Formula	Symmetry	System	Functional	Density of states within about 0.2 eV of the Fermi level [states/eV per atom]
MoS<sub>2</sub>Se<sub>2</sub>Ta	P3m1	-4.5% (0001) biaxial strain, out-of-plane dimension fixed	PW91	0.491